First-principles data

Q: What does WC give for NiAu₄Sn₁₀ in R-3m (remark: doubtful: it includes the strain energy of another functional's geometry)?
A: The formation energy per atom is -0.1 eV per atom.

Q: What does r²SCAN give for Sc₃NiGa₃Ge₂ in P-62m?
A: The formation energy per atom is -0.7 eV per atom.

Task: estimate the HSE result for LiScPdGe in F-43m.
Answer: formation energy per atom -0.9 eV per atom

Task: estimate the GGA-PBEsol result for alpha-strontium metasilicate.
Answer: formation energy per atom -3.1 eV per atom
When it is measured, the formation enthalpy is -390.4 kcal/mol (298 K).

Q: What does MACE-MPA-0 (machine-learned potential) give for SrRh₂Zn₂ in I4/mmm?
A: The formation energy per atom is -0.3 eV per atom.

Task: estimate the PET-OMAD-S (machine-learned potential) result for TlIn₇Te₄ in Cm.
Answer: formation energy per atom -0.2 eV per atom

Task: estimate the r2SCAN+D3(BJ) result for SnHfGe₂O₇ in C2.
Answer: formation energy per atom -2.2 eV per atom

Task: estimate the HSE result for Ba₂RaAl₃Si₃H₃ in R3.
Answer: formation energy per atom -0.5 eV per atom